Calculated properties

When Tl2NiMn2O6 (space group R-3) is calculated with r²SCAN+U+rVV10, the saturation magnetic polarisation J<sub>s</sub> is 0.29 T.

When Cr<sub>2</sub>VO<sub>5</sub> (space group I4<sub>1</sub>/amd) is calculated with r²SCAN+U, the saturation magnetic polarisation J<sub>s</sub> is 0.86 T.

We ran r2SCAN on Sr<sub>2</sub>EuReO<sub>6</sub> (space group P2<sub>1</sub>/c) and found that its saturation magnetic polarisation J<sub>s</sub> is 0.65 T and its spin polarization of the density of states at the Fermi level is 100 %.

We ran r2SCAN on YZrAs (space group I4/mmm) and found that its saturation magnetic polarisation J<sub>s</sub> is 0.067 T and its spin polarization of the density of states at the Fermi level is -26 %.

When Cs<sub>2</sub>BeCrSe<sub>4</sub> (space group Fddd) is calculated with r²SCAN+rVV10, the saturation magnetic polarisation J<sub>s</sub> is 0.093 T.

When Ba<sub>2</sub>Cu<sub>2</sub>CoAmO<sub>7</sub> (space group Pmmm) is calculated with r²SCAN+U, the saturation magnetic polarisation J<sub>s</sub> is 0.49 T and the spin polarization of the density of states at the Fermi level is 61 %.

We ran r²SCAN+rVV10 on Y<sub>3</sub>SbS (space group Cmcm) and found that its saturation magnetic polarisation J<sub>s</sub> is 0.043 T and its spin polarization of the density of states at the Fermi level is 24 %.

When Cs<sub>2</sub>NaNpF<sub>6</sub> (space group Fm-3m) is calculated with r²SCAN+U, the saturation magnetic polarisation J<sub>s</sub> is 0.24 T.

When La3Ag3In (space group C2/m) is calculated with r2SCAN, the saturation magnetic polarisation J<sub>s</sub> is 0.039 T and the spin polarization of the density of states at the Fermi level is 5 %.

When HfTiCoRh (space group F-43m) is calculated with r2SCAN, the saturation magnetic polarisation J<sub>s</sub> is 0.33 T and the spin polarization of the density of states at the Fermi level is 53 %.

We ran r2SCAN on CsTc(PO4)2 (space group R-3) and found that its saturation magnetic polarisation J<sub>s</sub> is 0.12 T and its spin polarization of the density of states at the Fermi level is 100 %.

When Rb<sub>3</sub>Pd<sub>2</sub>O<sub>6</sub> (space group R-3) is calculated with r2SCAN, the saturation magnetic polarisation J<sub>s</sub> is 0.060 T and the spin polarization of the density of states at the Fermi level is -99 %.